Simulation summary

Crystal & System & Functional & Remark & Result \\
\hline
cubic InSb(110) on top of cubic YNiBi(110) & - & r2SCAN+rVV10 with HSE06 band edges & - & hole barrier from the film into the substrate -0.54 eV \\
film of cubic YZn(100) on tetragonal K2HgO2(001) & - & r2SCAN+rVV10 & this method failed a lab check: work of separation & interface separation energy 2.21 J m⁻² \\
amorphous SiO2/largely crystalline HfO2 with an oxide layer of 50% Be and 50% P, at 3.6×10¹⁴ cations/cm² & - & r²SCAN & a learned potential made the glass; this method failed its lab check & threshold voltage shift ΔVth -0.170 V; thickness added by the inserted layer 1.301 Å; energy relative to the crystalline oxide, normalised per cation -0.069 eV \\
film of triclinic Fe3Al2Si3(001) on orthorhombic LaOS(111) & - & r2SCAN+rVV10 & - & interface separation energy 1.93 J m⁻²; shortest interfacial contact distance 1.74 Å; potential step due to the interface dipole 1.08 eV \\
film of tetragonal ZnSnAs2(110) on tetragonal InGaAs2(100) [zincblende (110)] & - & r2SCAN+rVV10 & - & interface separation work (W_sep) 1.55 J m⁻²; shortest interfacial contact distance 2.44 Å; interface dipole barrier -0.05 eV \\
film of zircon-type ZrSiO4(110) on cubic TaN(100) & - & r2SCAN+rVV10 & this method missed its lab check & static dielectric constant ε⊥ of the film perpendicular to its plane 12.5 \\
film of hexagonal LaCu2(0001) on rhombohedral YOF(0001) & - & r2SCAN+rVV10 & - & shortest interfacial contact distance 2.23 Å; potential step due to the interface dipole 0.67 eV \\
junction between In0.1875Al0.8125As0.6875Sb0.3125 and InAsSb (Sb fraction 0.3125) on a (001) GaSb substrate & - & HSE06+SOC & a layer has next to no gap & electron barrier from the first layer into the second layer -1.007 eV; hole barrier from the first layer into the second layer -0.305 eV; theoretical band gap of the first layer 1.316 eV \\
film of tetragonal LaOBr(001) on tetragonal Ca2ZnN2(001) & - & r2SCAN+rVV10 & - & interface separation energy 0.31 J m⁻²; shortest interfacial contact distance 3.29 Å; potential step due to the interface dipole 0.98 eV \\
In2Te5 bilayer (space group No. 15) & - & r2SCAN+rVV10 & this method failed a lab check: work of separation & separation work 0.285 J m⁻² \\
Al2O3 covered by largely disordered NbTl, with 4.5 interfacial O atoms per nm² & - & r2SCAN with HSE06 band edges & a learned potential made the glass; doubtful & p-SBH 3.94 eV \\
Sn substituting for Ge at the NiGe(001)/Ge(001) interface & at a coverage of 1.03 × 10¹⁴ atoms cm⁻² & r²SCAN & the Fermi level reaches a band edge; an idealized interface; this method failed its lab check & n-type SBH 0.38 eV; p-type Schottky barrier height -0.03 eV \\